Formula  Space group  System  Theory  Remark  Result
tetragonal MgCu2SiTe4  I-42m  -  HSE06  -  p-type Fermi surface complexity factor calculated with the HSE06 hybrid functional 1.5; minimum effective mass of holes over all directions at the HSE06 level 0.41 m₀; maximum effective mass of holes over all directions with the HSE06 hybrid functional 0.47 m₀; minimum same-k energy spacing between the topmost valence band and the next near the valence band maximum in HSE06 0.02 eV; assured p-type complexity factor at the HSE06 level 1.5; assured HSE06 hole DOS effective mass 0.59 m₀
HfNi$_4$Cd  F$\bar{4}$3m, No. 216  -  r2SCAN  -  V/N 13.1 Å³ per atom
NdFeO$_3$ (neodymium orthoferrite)  Pnma, No. 62  neutral missing O atom (V$_{O}$)  r²SCAN+U  4f moments left out  total magnetic moment change ΔM upon vacancy formation 0.00 Bohr magnetons
LiMnPd$_{14}$S$_{16}$(10$\bar{1}$)  C2, No. 5  -  r2SCAN  -  VBM depth below vacuum 5.69 eV
Y3AuO6  P-1  -  HSE06  -  calculated minimum direct energy gap 3.66 eV
AgIn(CO$_3$)$_2$  P6$_3$/m, No. 176  -  G0W0 with spin-orbit coupling  -  calculated E$_g$ 5.12 eV
anglesite (lead sulfate)  Pnma, No. 62  -  r2SCAN  -  total magnetic moment per atom 0.00 μB/atom
AuZn3  Pm-3n  (211) surface  r2SCAN  -  surface formation energy 1.04 J m⁻²